crystal; space group; system; functional; net magnetic moment of the vacancy supercell relative to the pristine supercell [μB]
TiTl2Ge3O9; P63/m; neutral point defect V_O; HSE06; 0.00
BiYSe3; R3m; neutral point defect V_Se; HSE06+D3; 0.00